First-principles data

According to PBEsol+DMFT at 600 K with a fixed double counting, paramagnetic, LiCaFeAs2 (space group P21/c) (double counting: fixed, kelvin: 600) has a largest long-lived local moment along one axis in paramagnetic DMFT of 2.3 μB and a largest instantaneous local magnetic moment along one axis from DMFT of 2.68 μB.

According to PBEsol+DMFT at 600 K, paramagnetic, tetragonal RbCrF3 perovskite (double counting: following, kelvin: 600) has a largest long-lived local moment along one axis in paramagnetic DMFT of 3.9 μB and a largest instantaneous local magnetic moment along one axis from DMFT of 3.95 μB.